Computed values

amorphous Zr2Al2O7, reaction Zr-O + HBr → Zr-Br + H-O of one molecule with one Zr-O bond, at one 2.19 Å bond picked as typical, with the attacked Zr bonded to 7 O, and the leaving O to 1 Al and 3 Zr at angles of 101°, 105° and 114° to the bond, in the product | r2SCAN+rVV10 (remark: a learned potential made the glass; other bonds change too; the attacked bond doesn't fully break) | Bader charge of the attacked Zr: 2.60 e | Bader charge of the leaving O: -1.46 e | Bader charge of the molecule's Br: -0.71 e | Bader charge of the transferred H: 0.62 e
GaP, Ga_P, spin-polarized, total moment 3 μB at charge state +1 and 2 μB at charge state 0 | DFT (r2SCAN) (remark: the spin is unsure; a lower electronic state was found; such energies were too low in their lab check) | vertical emission energy if radiative (electron capture at charge +1): 1.39 eV | vertical photoionization energy (hole release from charge +1): 0.46 eV